A15 Ta3Au in Pm-3n, no. 223, +1% (001) biaxial strain / DFT-r2SCAN / near-Fermi-level density of states (DOS, window half-width ≈ 0.2 eV) 1.382 states/eV per atom / strain energy per atom 4.771 meV/atom / mean in-plane stress σ∥ (positive = tensile) 4.391 GPa
Cu-Au-Ag-In compound CuAuAgIn in I-4m2, no. 119 / DFT (LDA) / near-Fermi-level density of states (DOS, window half-width ≈ 0.2 eV) 0.312 states/eV per atom / average band velocity magnitude at EF 11.19 10⁵ m/s